DFT results

Crystal	Symmetry	Method	Hole conductivity effective mass (directional harmonic mean) [m_e]
CdPb$_3$Se$_4$	C2/m, monoclinic	r2SCAN	0.253